DFT results

film of Fe2B(101) [I4/mcm] on BeS(110) [F-43m]
functional: r²SCAN+rVV10
d_min (film–substrate): 2.08 Å
interfacial dipole energy: -0.528 eV

film of ZnS(110) [F-43m] on K2Se3(100) [Cmc2_1], coincidence cell 2
functional: r²SCAN+rVV10
ideal work of separation (W_sep): 0.508 J/m^2
d_min (film–substrate): 2.44 Å
interfacial dipole energy: 0.591 eV

Bi2GeTe4(0001) [R-3m]/BaB2O4(11-20) [R3c] junction
functional: r²SCAN+rVV10 with HSE06 band edges
valence band offset Ev(Bi2GeTe4) − Ev(BaB2O4): 2.26 eV
conduction band offset Ec(Bi2GeTe4) − Ec(BaB2O4): -4.12 eV

NbY on an a-ZrO2 substrate
functional: r²SCAN
remark: a learned potential made the glass
vacuum work function of the separated metal slab: 3.10 eV
unrelaxed work of separation: 4.16 J/m^2

CsH(110) [Fm-3m]/CuInS2(110) [I-42d] junction
functional: r²SCAN+rVV10 with HSE06 band edges
valence band offset Ev(CsH) − Ev(CuInS2): 0.205 eV
conduction band offset Ec(CsH) − Ec(CuInS2): 2.24 eV

P63/mmc NiAs(10-10) on Pbcn BiVO4(010)
functional: r²SCAN+rVV10
d_min (film–substrate): 2.63 Å
interfacial dipole energy: -0.408 eV

film of ZnSe(100) [F-43m] on Sr3Sn2O7(100) [Cmcm]
functional: r²SCAN+rVV10
ideal work of separation (W_sep): 0.998 J/m^2
d_min (film–substrate): 1.93 Å
interfacial dipole energy: 2.40 eV

film of FePt(101) [P4/mmm] on Mg(0001) [P6_3/mmc]
functional: r²SCAN+rVV10
ideal work of separation (W_sep): 2.72 J/m^2
d_min (film–substrate): 2.54 Å
contact potential difference: 0.955 eV

SnSe(010) [Cmcm]/PrOCl(001) [P4/nmm] junction
functional: r²SCAN+rVV10 with HSE06 band edges
remark: 4f levels left out
valence band offset Ev(SnSe) − Ev(PrOCl): 3.19 eV
conduction band offset Ec(SnSe) − Ec(PrOCl): -2.22 eV

film of YbHg(100) [Pm-3m] on Cu2ZnGeS4(001) [I-42m]
functional: r²SCAN+rVV10
d_min (film–substrate): 2.80 Å
interfacial dipole energy: -0.726 eV

film of ZrB12(100) [Fm-3m] on AuSn(0001) [P6_3/mmc]
functional: r²SCAN+rVV10
d_min (film–substrate): 2.19 Å

AlGaN (Al fraction 0.1875)/AlGaN (Al fraction 0.8125) heterojunction (substrate: AlN(0001))
functional: HSE06 + spin-orbit coupling
conduction band offset Ec(Al0.8125Ga0.1875N) − Ec(Al0.1875Ga0.8125N): 0.840 eV
theoretical bandgap of Al0.1875Ga0.8125N: 3.69 eV
theoretical bandgap of Al0.8125Ga0.1875N: 5.18 eV

film of GeTe(11-20) [R3m] on Y3GaO6(110) [Cmc2_1]
functional: r²SCAN+rVV10
ideal work of separation (W_sep): 0.621 J/m^2
d_min (film–substrate): 1.93 Å
interfacial dipole energy: 1.88 eV

film of SrMoO4(001) [I4_1/a] on La2TiO5(001) [Pnma], coincidence cell 2
functional: r²SCAN+rVV10
ideal work of separation (W_sep): 1.34 J/m^2
d_min (film–substrate): 1.96 Å
interfacial dipole energy: 1.07 eV

a-Ca2Y2O5 on top of 4H-SiC
functional: r²SCAN
remark: a learned potential made the glass
dielectric layer mass density: 3.92 g/cc
optical dielectric constant of the insulator: 3.49

film of KPrO2(0001) [R-3m] on GaS(0001) [P6_3/mmc]
functional: r²SCAN+rVV10
ideal work of separation (W_sep): 0.246 J/m^2
d_min (film–substrate): 3.49 Å
interfacial dipole energy: -2.24 eV